DFT results

Compound; Symmetry; System; Theory; Largest Nb–ligand distance in the first coordination shell [Å]; ΔV/V_0 [%]
orthorhombic NbTaRuCo5; Pmm2; pressurized to 2.5 GPa; DFT (r2SCAN); 2.612; -0.917